DFT results

amorphous In-Ga-Zn oxide (In:Ga:Zn = 3:2:1), nearest metal to an H on metal at interstitial H (charge -1) by LAK ΔSCF on r2SCAN geometries (remark: not checked against measurements; a learned potential made the glass; some sites aren't minima in HSE06; some sites include a lasting rearrangement of the glass; most sites probably have a lower form) -> 1σ scatter in ΔE_B(In 3d) over 16 sites where the atom is In 0.34 eV
hydroxylated m-HfO2(-111) (2.3 terminal OH nm⁻², 2.3 bridging OH nm⁻²), reaction O-H* + SiMe3(NHSiMe3) → O-SiMe3* + SiMe3(NH2) (first ligand exchange), 1.31 nm² cell by rev-vdW-DF2//r2SCAN+rVV10 (remark: not checked against measurements; a more strongly bound state lies off this path) -> binding energy before reaction (negative if bound) -0.84 eV